[r2SCAN+D3(BJ)-ATM] MgZn₂V₂O₈ (space group C2/m, No. 12): relative permittivity ε_r (electronic contribution, averaged over directions) = 4.133, long-wavelength refractive index n_∞ averaged over polarisation directions = 2.033
[DFT (PBEsol)] ordered Sr₀.₇₅Ca₀.₂₅Se (space group Pm-3m, No. 221): relative permittivity ε_r (electronic contribution, averaged over directions) = 5.528, long-wavelength refractive index n_∞ averaged over polarisation directions = 2.351, optical anisotropy Δn (n_e − n_o) = 0.000
[r2SCAN+D3(BJ)-ATM] Rb₂SnBr₂Cl₄ (space group I4/mmm, No. 139): relative permittivity ε_r (electronic contribution, averaged over directions) = 2.952, long-wavelength refractive index n_∞ averaged over polarisation directions = 1.718
[DFT (PBEsol)] Cs₂CaZn₂Se₃S (space group Cm, No. 8): relative permittivity ε_r (electronic contribution, averaged over directions) = 5.206, long-wavelength refractive index n_∞ averaged over polarisation directions = 2.282
[r2SCAN+D3(BJ)-ATM] B1 SrS: relative permittivity ε_r (electronic contribution, averaged over directions) = 4.295, long-wavelength refractive index n_∞ averaged over polarisation directions = 2.072, optical anisotropy Δn (n_e − n_o) = 0.000; vs experiment: electronic permittivity 4.4 (rock-salt), refractive index 2.11 (at 590 nm)
[DFT (PBEsol)] KHgS (space group C2/m, No. 12) (remark: doubtful): relative permittivity ε_r (electronic contribution, averaged over directions) = 6.527, long-wavelength refractive index n_∞ averaged over polarisation directions = 2.555
[DFT (PBEsol)] CsLiCuAgBr₄ (space group C2, No. 5): relative permittivity ε_r (electronic contribution, averaged over directions) = 3.479, long-wavelength refractive index n_∞ averaged over polarisation directions = 1.865
[DFT (PBEsol)] ScSbTe3 (space group Pnma) (remark: doubtful): relative permittivity ε_r (electronic contribution, averaged over directions) = 17.79, long-wavelength refractive index n_∞ averaged over polarisation directions = 4.218